GaAl3SbPAs2 [Imm2], Imm2 order with 50% unlike pairs by r2SCAN → ΔH_f -0.48 eV atom⁻¹